First-principles data

At the MACE-MPA-0 (machine-learned potential) level, the indium aluminum oxide InAlO<sub>3</sub> in Cm, monoclinic shows a bulk modulus of 89 GPa.

At the DFT-PBE level, a neutral vacancy on the Na sublattice (V<sub>Na</sub>) in potassium sodium gallium phosphide K<sub>2</sub>NaGaP<sub>2</sub> in C2/c, monoclinic (24-atom supercell) (remark: doubtful) shows a net spin moment of the cell of 1 μB.

According to RPBE, Al-site Si (Si<sub>Al</sub>) in aluminum gallium arsenide AlGaAs<sub>2</sub> in P4/mmm, tetragonal (substitution level 1/8) (remark: doubtful: it includes the strain energy of another functional's geometry) has a substitution energy of 0.85 eV.

According to rVV10, WNbSe<sub>2</sub>Te<sub>2</sub> in P3m1, trigonal (remark: doubtful: the average over energy may be far from the value at the Fermi level itself, and can even change the other way) has a density of states within about 0.4 eV of the Fermi level of 0.464 states/eV per atom.

At the HSE06@PBE level, InGaAl2N4 in I-4, no. 82 shows a theoretical band gap of 3.10 eV.

At the DFT-r2SCAN level, BiSeI(010) in Pnma, orthorhombic (d<sub>slab</sub> = 6.3 Å) shows a mean distance to the nearest neighbour of 2.783 Å, a distance between the film's outermost nuclei of 4.445 Å and a shortest distance between two atoms of 2.524 Å.

Experimentally, KI (Fm-3m) has an electron affinity of 1.1 eV. According to r²SCAN+D4, a (110) slab of potassium iodide KI in Pm-3m, cubic (d<sub>slab</sub> = 15.4 Å) has an electron affinity of 1.54 eV.

According to DFT-PBEsol, Al4PN2As in Amm2 has a formation energy of -0.68 eV per atom.